Relaxed structures from a DFT study of interstitial Be at the perfect 60° dislocation in Si (Fd-3m)

They can include metastable forms and reference structures, such as a clean host or a free molecule. Learned potentials proposed many of the starting structures, and made any amorphous part.

The defect in the dipole's cell (BeSi576, charge +2), relaxed in r2SCAN:
577
Lattice="18.2425 -18.9558 -1.0481 21.6862 18.9558 0.6063 0 0 15.3992" pbc="T T T"
Si 23.805 -0.426 -0.165
Si 17.626 -2.763 -0.059
Si 25.939 0.417 -0.144
Si 19.818 -16.201 0.008
Si 22.105 -15.402 0.021
Si 15.476 -3.599 0.006
Si 22.097 -3.571 -0.027
Si 24.306 -2.758 -0.001
Si 15.471 -15.432 0.057
Si 15.633 -13.082 0.129
Si 22.271 -13.034 0.07
Si 17.84 -12.252 0.085
Si 24.546 -12.273 0.112
Si 17.887 -9.893 0.104
Si 24.591 -9.878 0.11
Si 20.098 -9.09 0.081
Si 13.499 -6.833 0.142
Si 20.044 -6.728 0.052
Si 26.841 -6.655 0.129
Si 15.641 -5.951 0.085
Si 22.255 -5.934 0.053
Si 11.299 -3.18 0.141
Si 13.54 -9.151 0.17
Si 26.848 -9.081 0.171
Si 29.098 -5.776 0.201
Si 29.105 -3.326 0.174
Si 11.34 -9.88 0.335
Si 10.892 -0.932 0.33
Si 31.542 -2.637 0.358
Si 9.128 -6.144 0.476
Si 38.79 -0.426 0.515
Si 32.234 -0.326 0.47
Si 34.506 0.397 0.521
Si 6.914 -6.786 0.595
Si 9.144 -3.858 0.584
Si 34.933 2.734 0.718
Si 4.99 -2.745 0.753
Si 30.784 3.843 0.889
Si 33.024 6.769 0.872
Si 5.434 -0.41 0.967
Si 7.709 0.31 1.038
Si 1.141 0.413 0.973
Si 30.809 6.129 0.99
Si 8.399 2.619 1.133
Si 28.599 9.863 1.127
Si 29.053 0.889 1.198
Si 28.631 3.143 1.272
Si 10.841 3.288 1.342
Si 10.84 5.741 1.298
Si 26.449 6.78 1.289
Si 13.087 9.056 1.32
Si 26.408 9.109 1.279
Si 24.301 13.071 1.344
Si 17.675 5.91 1.431
Si 24.297 5.929 1.382
Si 13.093 6.631 1.362
Si 19.885 6.709 1.427
Si 19.835 9.072 1.397
Si 15.342 9.859 1.376
Si 22.046 9.875 1.368
Si 22.097 12.235 1.39
Si 15.392 12.254 1.377
Si 17.664 13.019 1.413
Si 24.458 15.422 1.416
Si 15.622 2.723 1.495
Si 22.305 2.74 1.535
Si 17.831 3.546 1.513
Si 24.453 3.579 1.472
Si 17.833 15.387 1.466
Si 20.117 16.187 1.475
Si 13.976 -0.459 1.674
Si 20.531 -0.42 1.734
Si 16.116 0.387 1.665
Si 22.705 0.399 1.744
Si 27.183 -0.312 1.796
Si 18.749 -15.4 1.942
Si 18.752 -3.572 1.883
Si 14.377 -2.808 1.926
Si 20.936 -2.767 1.875
Si 16.509 -16.238 1.964
Si 18.925 -13.04 1.999
Si 21.165 -12.24 1.996
Si 21.216 -9.873 2.006
Si 16.795 -9.099 2.034
Si 23.455 -9.085 2.025
Si 16.736 -6.746 2.011
Si 23.416 -6.706 1.989
Si 18.92 -5.932 1.969
Si 25.652 -5.894 2.03
Si 12.364 -3.907 2.045
Si 25.541 -3.51 1.955
Si 27.783 -2.625 2.025
Si 14.577 -12.261 2.063
Si 14.611 -9.925 2.091
Si 27.973 -9.925 2.115
Si 30.232 -6.628 2.149
Si 12.437 -6.189 2.119
Si 32.518 -5.883 2.25
Si 10.239 -9.161 2.298
Si 32.642 -3.494 2.293
Si 31.175 0.71 2.295
Si 10.231 -6.861 2.362
Si 34.987 -2.763 2.351
Si 35.491 -0.431 2.449
Si 5.867 -5.965 2.543
Si 8.126 -2.952 2.543
Si 37.762 0.381 2.459
Si 5.94 -3.637 2.643
Si 33.954 3.617 2.666
Si 10.846 -0.898 2.775
Si 31.751 2.94 2.754
Si 34.057 5.946 2.768
Si 2.187 -0.396 2.897
Si 4.476 0.407 2.935
Si 8.568 -0.669 2.957
Si 4.951 2.743 2.993
Si 29.716 6.834 2.962
Si 29.699 9.136 3.026
Si 7.298 3.464 3.059
Si 7.418 5.855 3.094
Si 27.551 6.05 3.214
Si 9.707 6.596 3.199
Si 11.962 9.895 3.227
Si 25.314 9.921 3.2
Si 25.35 12.252 3.244
Si 12.149 2.623 3.322
Si 27.633 3.727 3.316
Si 14.285 5.875 3.307
Si 16.519 6.69 3.343
Si 23.188 6.727 3.305
Si 16.481 9.07 3.309
Si 23.139 9.08 3.284
Si 18.719 9.859 3.322
Si 18.774 12.227 3.334
Si 21.013 13.027 3.326
Si 25.554 2.793 3.414
Si 14.397 3.492 3.385
Si 21.172 3.557 3.439
Si 21.005 5.915 3.355
Si 21.191 15.388 3.387
Si 23.432 16.223 3.368
Si 12.691 0.305 3.502
Si 18.99 2.745 3.46
Si 17.22 -0.426 3.634
Si 19.382 0.399 3.628
Si 23.919 -0.399 3.692
Si 26.081 0.488 3.713
Si 22.106 -3.56 3.821
Si 17.634 -2.768 3.798
Si 24.321 -2.746 3.846
Si 19.817 -16.198 3.855
Si 15.463 -15.432 3.9
Si 22.101 -15.395 3.868
Si 22.269 -13.03 3.919
Si 17.84 -12.252 3.933
Si 20.1 -9.087 3.93
Si 20.048 -6.722 3.898
Si 15.641 -5.957 3.941
Si 22.261 -5.926 3.9
Si 15.487 -3.603 3.852
Si 11.222 -2.998 3.854
Si 15.629 -13.078 3.969
Si 24.543 -12.269 3.959
Si 17.888 -9.892 3.953
Si 24.59 -9.877 3.958
Si 13.546 -9.181 4.05
Si 26.847 -9.081 4.02
Si 13.513 -6.871 4.047
Si 26.838 -6.657 3.977
Si 29.088 -5.771 4.043
Si 29.082 -3.321 4.001
Si 11.34 -9.9 4.19
Si 31.502 -2.645 4.202
Si 32.045 -0.308 4.237
Si 9.139 -6.094 4.314
Si 34.394 0.411 4.341
Si 6.925 -6.752 4.438
Si 9.136 -3.796 4.409
Si 38.802 -0.432 4.367
Si 5.016 -2.747 4.616
Si 34.918 2.735 4.559
Si 33.019 6.748 4.729
Si 1.13 0.418 4.817
Si 30.805 3.794 4.759
Si 30.805 6.092 4.847
Si 5.535 -0.422 4.856
Si 7.879 0.289 4.974
Si 8.432 2.626 4.993
Si 28.601 9.896 4.972
Si 26.418 6.864 5.099
Si 26.396 9.174 5.111
Si 10.856 3.296 5.2
Si 10.846 5.746 5.152
Si 24.292 5.948 5.229
Si 13.097 6.633 5.213
Si 13.089 9.058 5.171
Si 19.835 9.073 5.246
Si 15.344 9.858 5.226
Si 22.047 9.879 5.216
Si 22.099 12.239 5.241
Si 15.394 12.25 5.227
Si 24.309 13.063 5.193
Si 15.611 2.723 5.343
Si 28.713 3 5.284
Si 24.436 3.594 5.315
Si 17.671 5.907 5.282
Si 19.882 6.708 5.275
Si 17.667 13.013 5.263
Si 17.837 15.379 5.314
Si 24.475 15.418 5.273
Si 20.118 16.183 5.322
Si 22.295 2.752 5.379
Si 17.826 3.54 5.364
Si 13.842 -0.503 5.497
Si 16.009 0.376 5.5
Si 20.549 -0.417 5.564
Si 22.712 0.411 5.555
Si 18.759 -3.573 5.736
Si 20.942 -2.763 5.724
Si 27.24 -0.327 5.717
Si 16.508 -16.235 5.807
Si 18.75 -15.402 5.791
Si 18.924 -13.042 5.85
Si 21.165 -12.241 5.847
Si 23.415 -6.707 5.84
Si 18.93 -5.931 5.819
Si 12.292 -3.736 5.808
Si 25.54 -3.511 5.804
Si 14.379 -2.81 5.763
Si 14.597 -12.273 5.919
Si 21.215 -9.873 5.857
Si 16.803 -9.095 5.885
Si 23.455 -9.087 5.875
Si 16.746 -6.741 5.862
Si 12.389 -6.061 5.935
Si 25.651 -5.895 5.881
Si 27.79 -2.646 5.881
Si 14.631 -9.948 5.951
Si 27.974 -9.919 5.965
Si 30.231 -6.618 5.993
Si 10.243 -9.139 6.137
Si 32.519 -5.876 6.094
Si 32.644 -3.486 6.128
Si 10.223 -6.837 6.201
Si 34.988 -2.76 6.192
Si 35.46 -0.424 6.253
Si 37.75 0.384 6.289
Si 31.356 0.663 6.26
Si 5.883 -5.951 6.399
Si 8.188 -2.948 6.417
Si 29.07 0.919 6.396
Si 5.984 -3.622 6.508
Si 34.004 3.629 6.533
Si 31.814 2.944 6.623
Si 34.076 5.954 6.623
Si 2.168 -0.396 6.726
Si 4.438 0.417 6.744
Si 4.949 2.748 6.834
Si 29.712 6.859 6.795
Si 8.77 -0.724 6.915
Si 7.297 3.479 6.899
Si 7.417 5.865 6.939
Si 29.704 9.159 6.866
Si 27.504 6.194 7.025
Si 9.707 6.603 7.048
Si 27.544 3.91 7.088
Si 23.139 9.093 7.137
Si 11.962 9.902 7.076
Si 25.318 9.929 7.06
Si 25.361 12.262 7.103
Si 12.151 2.592 7.181
Si 25.544 2.803 7.246
Si 14.392 3.482 7.238
Si 14.281 5.867 7.159
Si 21.007 5.921 7.205
Si 16.514 6.686 7.193
Si 23.188 6.74 7.153
Si 16.48 9.066 7.158
Si 18.717 9.856 7.172
Si 18.772 12.223 7.184
Si 21.01 13.025 7.175
Si 21.183 15.385 7.235
Si 23.42 16.222 7.208
Si 18.993 2.747 7.312
Si 21.175 3.562 7.29
Si 17.217 -0.42 7.448
Si 12.753 0.279 7.426
Si 23.819 -0.406 7.525
Si 19.394 0.401 7.456
Si 25.95 0.462 7.535
Si 17.626 -2.761 7.64
Si 19.821 -16.202 7.706
Si 22.107 -15.402 7.72
Si 15.477 -3.597 7.706
Si 22.105 -3.561 7.671
Si 24.316 -2.741 7.692
Si 15.489 -15.432 7.76
Si 15.639 -13.081 7.83
Si 22.272 -13.034 7.77
Si 24.547 -12.271 7.812
Si 17.844 -12.249 7.785
Si 17.89 -9.89 7.804
Si 24.593 -9.876 7.81
Si 20.102 -9.085 7.781
Si 13.5 -6.831 7.841
Si 20.048 -6.722 7.751
Si 26.843 -6.651 7.827
Si 15.643 -5.949 7.785
Si 22.261 -5.926 7.752
Si 11.3 -3.176 7.84
Si 13.543 -9.149 7.87
Si 26.849 -9.078 7.871
Si 29.097 -5.766 7.897
Si 29.107 -3.309 7.853
Si 11.342 -9.875 8.034
Si 10.892 -0.929 8.03
Si 31.543 -2.646 8.059
Si 9.131 -6.137 8.176
Si 38.796 -0.428 8.211
Si 32.229 -0.339 8.159
Si 34.506 0.397 8.222
Si 6.914 -6.771 8.296
Si 9.145 -3.852 8.284
Si 34.958 2.731 8.419
Si 4.99 -2.745 8.451
Si 30.828 3.849 8.598
Si 33.031 6.774 8.571
Si 5.434 -0.41 8.666
Si 7.709 0.31 8.736
Si 1.146 0.41 8.671
Si 30.811 6.14 8.682
Si 8.398 2.619 8.832
Si 28.599 9.88 8.826
Si 29.084 0.927 8.899
Si 28.642 3.235 9
Si 10.841 3.288 9.041
Si 10.84 5.741 8.997
Si 26.403 6.866 8.968
Si 13.087 9.057 9.018
Si 26.391 9.178 8.985
Si 24.301 13.071 9.042
Si 17.672 5.912 9.13
Si 24.279 5.957 9.085
Si 13.093 6.631 9.061
Si 19.882 6.712 9.125
Si 19.834 9.074 9.097
Si 15.343 9.858 9.075
Si 22.043 9.881 9.068
Si 22.096 12.24 9.09
Si 15.393 12.252 9.074
Si 17.666 13.017 9.111
Si 24.458 15.421 9.114
Si 15.619 2.724 9.195
Si 22.298 2.759 9.236
Si 17.826 3.547 9.213
Si 24.449 3.604 9.158
Si 17.834 15.385 9.163
Si 20.119 16.185 9.173
Si 13.974 -0.457 9.374
Si 20.528 -0.414 9.432
Si 16.113 0.388 9.364
Si 22.7 0.421 9.422
Si 27.192 -0.317 9.478
Si 18.758 -15.399 9.643
Si 18.754 -3.567 9.582
Si 14.378 -2.806 9.626
Si 20.94 -2.759 9.572
Si 16.521 -16.239 9.667
Si 18.93 -13.038 9.699
Si 21.169 -12.236 9.696
Si 21.22 -9.868 9.706
Si 16.798 -9.095 9.734
Si 23.459 -9.078 9.725
Si 16.738 -6.743 9.711
Si 23.423 -6.696 9.688
Si 18.923 -5.927 9.668
Si 25.66 -5.882 9.729
Si 12.366 -3.903 9.745
Si 25.55 -3.492 9.65
Si 27.811 -2.635 9.736
Si 14.583 -12.257 9.762
Si 14.613 -9.922 9.791
Si 27.974 -9.925 9.814
Si 30.233 -6.627 9.844
Si 12.441 -6.184 9.819
Si 32.522 -5.888 9.949
Si 10.248 -9.148 9.997
Si 32.646 -3.502 9.99
Si 34.992 -2.766 10.05
Si 31.209 0.716 9.997
Si 10.235 -6.85 10.063
Si 35.504 -0.436 10.14
Si 5.865 -5.959 10.246
Si 8.126 -2.949 10.245
Si 37.773 0.379 10.155
Si 5.939 -3.633 10.345
Si 33.987 3.623 10.361
Si 10.845 -0.897 10.475
Si 31.789 2.939 10.454
Si 34.063 5.95 10.466
Si 2.189 -0.398 10.597
Si 4.477 0.406 10.635
Si 8.567 -0.668 10.658
Be 27.812 1.777 10.733
Si 4.951 2.742 10.693
Si 29.748 6.868 10.659
Si 29.706 9.167 10.727
Si 7.298 3.464 10.759
Si 7.418 5.855 10.793
Si 27.537 6.242 10.899
Si 9.707 6.595 10.899
Si 11.962 9.896 10.925
Si 25.302 9.944 10.918
Si 12.147 2.623 11.022
Si 27.61 3.946 11.027
Si 14.284 5.875 11.007
Si 16.518 6.69 11.044
Si 23.177 6.736 11.011
Si 16.481 9.07 11.009
Si 23.131 9.091 10.988
Si 18.719 9.859 11.023
Si 18.774 12.227 11.034
Si 25.344 12.269 10.954
Si 21.013 13.028 11.028
Si 25.563 2.829 11.101
Si 14.394 3.492 11.085
Si 21.165 3.563 11.142
Si 20.997 5.92 11.058
Si 21.191 15.388 11.088
Si 23.433 16.22 11.068
Si 12.689 0.305 11.203
Si 18.984 2.747 11.16
Si 17.216 -0.427 11.332
Si 19.379 0.401 11.327
Si 23.889 -0.376 11.375
Si 22.112 -3.541 11.52
Si 17.633 -2.769 11.497
Si 24.336 -2.729 11.546
Si 26.107 0.43 11.477
Si 19.82 -16.198 11.558
Si 15.47 -15.431 11.6
Si 22.103 -15.395 11.569
Si 22.27 -13.03 11.619
Si 17.843 -12.249 11.632
Si 20.104 -9.081 11.629
Si 20.053 -6.713 11.597
Si 15.639 -5.96 11.64
Si 22.27 -5.915 11.6
Si 15.486 -3.605 11.551
Si 11.222 -2.997 11.555
Si 15.632 -13.076 11.668
Si 24.544 -12.269 11.658
Si 17.891 -9.887 11.652
Si 24.591 -9.876 11.657
Si 13.539 -9.189 11.749
Si 26.848 -9.082 11.719
Si 13.509 -6.877 11.746
Si 26.84 -6.656 11.676
Si 29.093 -5.778 11.743
Si 29.098 -3.328 11.716
Si 11.331 -9.914 11.89
Si 31.517 -2.65 11.902
Si 32.077 -0.317 11.932
Si 9.139 -6.092 12.016
Si 34.417 0.408 12.03
Si 6.924 -6.747 12.141
Si 9.136 -3.794 12.11
Si 38.806 -0.433 12.067
Si 5.015 -2.746 12.319
Si 34.927 2.734 12.261
Si 30.763 3.757 12.42
Si 33.007 6.73 12.425
Si 1.133 0.417 12.516
Si 30.789 6.063 12.547
Si 5.534 -0.421 12.557
Si 7.879 0.289 12.675
Si 8.431 2.625 12.693
Si 28.601 9.9 12.679
Si 26.406 6.885 12.842
Si 26.391 9.194 12.825
Si 28.706 2.799 12.853
Si 10.856 3.296 12.901
Si 10.846 5.745 12.852
Si 24.291 5.941 12.921
Si 13.096 6.633 12.912
Si 13.089 9.057 12.869
Si 19.833 9.073 12.949
Si 15.344 9.857 12.927
Si 22.044 9.88 12.923
Si 15.395 12.249 12.928
Si 22.097 12.24 12.944
Si 24.306 13.067 12.906
Si 15.608 2.723 13.043
Si 24.447 3.579 13.042
Si 17.669 5.907 12.983
Si 19.88 6.709 12.981
Si 17.667 13.013 12.963
Si 17.838 15.378 13.015
Si 24.473 15.421 12.979
Si 20.119 16.182 13.023
Si 22.294 2.753 13.073
Si 17.823 3.54 13.065
Si 13.841 -0.505 13.197
Si 16.008 0.375 13.2
Si 20.546 -0.418 13.258
Si 22.711 0.415 13.268
Si 18.758 -3.573 13.435
Si 20.942 -2.763 13.425
Si 16.506 -16.235 13.51
Si 18.749 -15.402 13.492
Si 18.923 -13.042 13.549
Si 21.164 -12.242 13.546
Si 23.411 -6.712 13.54
Si 18.93 -5.931 13.519
Si 12.29 -3.741 13.508
Si 25.532 -3.525 13.51
Si 14.377 -2.813 13.463
Si 27.246 -0.394 13.468
Si 14.592 -12.276 13.617
Si 21.214 -9.874 13.556
Si 16.801 -9.096 13.584
Si 23.453 -9.091 13.574
Si 16.746 -6.742 13.561
Si 12.386 -6.067 13.635
Si 25.646 -5.906 13.58
Si 27.79 -2.697 13.599
Si 14.628 -9.95 13.651
Si 27.974 -9.921 13.664
Si 30.233 -6.622 13.696
Si 10.237 -9.151 13.837
Si 32.52 -5.877 13.795
Si 32.647 -3.486 13.834
Si 10.22 -6.846 13.9
Si 34.991 -2.76 13.892
Si 31.385 0.653 13.938
Si 35.465 -0.424 13.954
Si 37.752 0.383 13.987
Si 5.882 -5.953 14.103
Si 8.187 -2.949 14.119
Si 5.983 -3.624 14.21
Si 29.114 0.78 14.173
Si 33.978 3.626 14.22
Si 31.78 2.951 14.318
Si 34.069 5.951 14.323
Si 2.166 -0.394 14.428
Si 4.436 0.417 14.446
Si 4.949 2.748 14.535
Si 29.708 6.836 14.498
Si 8.769 -0.725 14.616
Si 7.298 3.479 14.6
Si 7.417 5.865 14.638
Si 29.699 9.14 14.564
Si 27.574 3.796 14.715
Si 27.521 6.1 14.708
Si 9.707 6.602 14.747
Si 23.142 9.082 14.836
Si 11.963 9.9 14.775
Si 25.321 9.92 14.783
Si 25.362 12.256 14.812
Si 12.15 2.591 14.881
Si 14.391 3.482 14.938
Si 14.28 5.867 14.859
Si 21.01 5.916 14.907
Si 16.514 6.686 14.895
Si 23.196 6.726 14.86
Si 16.479 9.065 14.86
Si 18.716 9.856 14.874
Si 18.77 12.224 14.886
Si 21.008 13.025 14.878
Si 21.182 15.385 14.937
Si 23.418 16.225 14.912
Si 18.996 2.745 15.008
Si 25.548 2.758 14.957
Si 21.18 3.557 14.996
Si 17.22 -0.421 15.146
Si 12.753 0.277 15.126
Si 19.397 0.399 15.157
